crystal, space group, method, remark, ratio of bulk modulus to shear modulus, compressional wave velocity [km s⁻¹], transverse sound velocity [km s⁻¹], Debye sound velocity v_D [km s⁻¹], T_Debye [K], amorphous limit of the lattice thermal conductivity [W m-1 K-1]
La₂GaGe, "Amm2, No. 38", r2SCAN, "metallic, and in good metals electrons carry most of the heat", 1.49, 4.21, 2.51, 2.78, 273, 0.56